Calculated properties

Crystal & Space group & Theory & Remark & Energy relative to the composition-weighted average of SbSn$_{2}$ and SbGe$_{2}$ in their P2 forms [meV/atom] \\
\hline
monoclinic ordered SbSn$_{1.75}$Ge$_{0.25}$ & P2, #3 & GGA-PBEsol & doubtful: the cell and its end members may not have kept one structure & 3.916 \\